First-principles data

Crystal	Symmetry	Functional	Remark	Result
YPd8Au2	C2/m	r2SCAN	metallic, and in good metals electrons carry most of the heat	bulk over shear modulus 3.30; longitudinal sound speed 4.23 km/s; transverse sound speed 1.97 km/s; mean sound speed 2.21 km/s; Debye temperature 260 K; minimum lattice thermal conductivity 0.71 W/(m K)
Mg3AsP	P2_1/m	r²SCAN+rVV10	-	hole mass (along b) 0.41 m_e; hole mass (at 2° from [101]) 3.0 m_e; hole mass (at 21° from [10−1]) 4.9 m_e
CaRh2Ga2	P4/mbm	r2SCAN	-	wavelength (dip in reflectance) 460 nm; reflectance (dip in reflectance) 41 %
HoSe2	P4/nmm	r2SCAN	-	states at the Fermi level per eV per atom of its element (Ho 5d) 0.040; states at the Fermi level per eV per atom of its element (Se 4p) 0.16
NaSrB12	Fm-3m	r2SCAN	-	formation energy -0.3 eV/atom
C8H6N2O	P2_1/c	r²SCAN+rVV10	-	electrons per atom (filled shells, N 2p) 3.3; band centre from the valence band top (filled shells, N 2p) -4.00 eV
LaIr2SnAs	P4/nmm	r2SCAN	-	wavelength (dip in reflectance) 560 nm; reflectance (dip in reflectance) 40 %
Sr2MgNi4Ge3	P-4m2	r2SCAN	-	mean Bader charge (Sr) 1.34 e; mean Bader charge (Mg) 1.46 e; mean Bader charge (Ni) -0.62 e; mean Bader charge (Ge) -0.56 e
K3Ga3As4	Pnna	r²SCAN+rVV10	-	hole mass (along a) 0.45 m_e; hole mass (along c) 0.79 m_e; hole mass (along b) 5.5 m_e
La2NiAu3Ga4	P-4m2	r2SCAN	-	interband ε2 (0.5 eV) 91; interband ε2 (0.75 eV) 43; interband ε2 (1 eV) 31; interband ε2 (1.25 eV) 21; interband ε2 (1.5 eV) 19; interband ε2 (2 eV) 18
AgTi2S4	Fd-3m	r2SCAN	-	colour CIELAB (L*) 65; colour CIELAB (a*) 3; colour CIELAB (b*) -6; colour CIELAB (C*) 7
Ba2ScMg2Bi4	C2/m	r²SCAN+rVV10	-	mean interband ε2 from 800 to 2500 nm 5.7
Sc4Pd5Pt4	I4/m	r2SCAN	-	nearest neighbours (Sc–Pd) 2.71 Å; nearest neighbours (Sc–Pt) 2.74 Å
Ti6IrSn	Amm2	r2SCAN	-	states at the Fermi level per eV per atom of its element (Ti 3d) 0.90; states at the Fermi level per eV per atom of its element (Ir 5d) 0.33; states at the Fermi level per eV per atom of its element (Sn 5s) 0.024; states at the Fermi level per eV per atom of its element (Sn 5p) 0.15
SrYAgBr6	P-31c	r²SCAN+rVV10	-	electrons per atom (filled shells, Ag 4d) 9.9; band centre from the valence band top (filled shells, Ag 4d) -1.75 eV; electrons per atom (filled shells, Y 4d) 1.6; electrons per atom (filled shells, Br 4p) 5.6; band centre from the valence band top (filled shells, Br 4p) -2.09 eV
Pd4AgZn3	Pmmm	r2SCAN	-	volume 15 Å³/atom